Computed values

PBEsol gives cubic caesium cadmium bromide (CsCdBr3) [Pm-3m] (lattice parameters set to CsPbBr3 values) a shear modulus (Hill average) of 6.42 GPa, a Young's modulus (Hill average) of 15.40 GPa, an elastic constant C11 of 15.23 GPa, an elastic constant C12 of 5.16 GPa and an elastic constant C44 of 7.56 GPa. Experiment gives unstrained CsCdBr3 (P63/mmc) a shear modulus of 7.7 GPa (G66, approximate).
r2SCAN+D4 gives orthorhombic cadmium zinc sulfide (Cd2ZnS3) [Imm2] a volume of 23.0 Å³ per atom.
revPBE predicts that BiFe2AlO6 [R3] (-2.4% biaxial strain in the (0001) plane) has a theoretical band gap of 0.71 eV.
SevenNet-0 (machine-learned potential) predicts that monoclinic magnesium tin oxide (Mg5Sn2O7) [C2/m] has a volume of 12.9 Å³ per atom.
PBE predicts that monoclinic NaYC2O6 [C2] ([100] axis strained by +1.6%, remaining dimensions unchanged) has a hole mass (harmonic mean over directions) of 3.836 m_e, an energy relative to the unstrained cell of 0.676 meV/atom and a uniaxial stress, positive in tension of 1.480 GPa.
LDA gives hexagonal MoVS2Se2 [P-6m2] a net magnetic moment of 0.00 μB per atom.
PBEsol gives orthorhombic Co5PdGe2Si [Amm2] (lattice parameters set to Pt5PdGe2Si values) a density of states within about 0.2 eV of the Fermi level of 1.230 states/eV per atom, a spin polarisation near the Fermi level of -77.84 % and a largest spin moment on one atom of 1.398 μB.
PET-MAD-S 1.6 (machine-learned potential) gives inverse perovskite Sc3InC a lowest optical phonon at the zone centre (negative if imaginary) of 141.8 cm⁻¹.